DFT results

otherwise H-covered Si(001)-2×1, band of the Ge-Si stretch of SiH3 bonded to Ge (2 modes per cell) at the reacting site after the step Si2H6(g) → SiH3* + SiH3* (at neighbouring atoms of two dimers in one row (bare Ge and bare Ge)), 2.4 nm² cell
functional: PBEsol
remark: not checked against measurements; the product may have lower forms
per-cell infrared absorption intensity for light polarized normal to the surface: 0.0 km/mol